When a (210)-oriented surface of FeOs2Sb in Fm-3m is calculated with DFT-r2SCAN, the E_surf is 1.32 J m-2.
We ran r²SCANh on Be49C17N10 in F-43m and found that its calculated energy band gap is 2.44 eV.
We ran DFT-r2SCAN on BiRh4Te7 in R3 and found that its cell volume per atom is 23.0 Å³/atom.
When Cs12Pd5C10 in R-3 is calculated with DFT-r2SCAN, the K0 is 32 GPa.
We ran DFT-r2SCAN on He_i in C6Hf9Sb2 in C2/m and found that its binding energy for single-He insertion is -0.51 eV, its relaxation volume of one He interstitial is -0.2 Å³ and its total magnetic moment of the cell with one extra He atom relative to the pristine cell is -0.74 μ_B.
We ran DFT-r2SCAN on ZnWN2 in P63mc and found that its mass density is 10.96 g/cm³, its decomposition energy (negative if stable) is 26 meV per atom and its E_coh is 5.18 eV per atom.
When Zr3SnO8 in Ia-3 is calculated with DFT-PBEsol, the mass density is 6.39 g/cm³ and the decomposition energy (negative if stable) is 81 meV per atom.
We ran DFT-HSE06 on Al2Ga4O9 in C2/m (carriers: electrons) and found that its me* (HSE06, lightest direction) is 0.32 m₀, its largest principal electron effective mass (HSE06) is 0.52 m₀, its assured HSE06 electron DOS effective mass is 0.36 m₀, its HSE06 Fermi surface complexity factor for electrons is 1, its assured Fermi surface complexity factor for electrons from HSE06 is 1 and its smallest HSE06 direct gap between the first and second conduction bands near the band edge is 0.77 eV.
We ran DFT-r2SCAN on LuO(OH) (lutetium oxide hydroxide) in I4/m and found that its average surface energy of the equilibrium crystal shape is 0.46 J m-2, its Wulff area fraction of the main facet family is 79 %, its equilibrium crystal shape (ECS) flatness is 1, its elongation of the equilibrium crystal habit is 2.71, its sphericity Ψ of the equilibrium particle shape is 0.78 and its formation energy of a 5-nanometer particle is -2.705 eV per atom.
We ran DFT-HSE06 on ordered CdTe0.25S0.75 in R3m and found that its calculated energy band gap is 0.67 eV.
When K6Se10YZr4 in R3m is calculated with r²SCAN+rVV10, the heat of formation is -1.57 eV per atom.
When Sc5Se4Te4 in P1 is calculated with r²SCAN+rVV10, the cell volume per atom is 27.1 Å³/atom.
We ran DFT-r2SCAN on Hf8ON2 in C2/m and found that its surface energy of the most stable facet and termination is 1.58 J m-2 and its electron work function for the energetically most favorable surface orientation and termination is 3.67 eV.
We ran r²SCAN+rVV10 on AlAs2Rh5 in Pbam (spin-paired calculation) and found that its mass density is 10.06 g/cm³, its E_coh is 5.31 eV per atom and its electronic density of states at the Fermi level N(EF) is 0.494 per eV per atom.
We ran DFT-r2SCAN on a (01-11)-oriented surface of HfMoTi in P3m1 and found that its E_surf is 2.05 J m-2.
When a (2-1-12)-oriented surface of AsHf3N3 in P-31m is calculated with DFT-r2SCAN, the work function Φ is 4.67 eV.